DFT results

* antipolar orthorhombic Pbca Hf0.5Zr0.5O2 with an erbium cation fraction of 6.25% and a compensating oxygen-vacancy concentration of 1.56% of O sites, epitaxially strained to the (111) plane of the polar phase at 0% biaxial strain, in its own lowest-energy orientation, single Hf15Zr15Er2O63 SQS: r²SCAN+rVV10 mean Bader charge of Er 2.20 e, mean Bader charge of Hf 2.73 e, mean Bader charge of Zr 2.69 e, mean Bader charge of O -1.36 e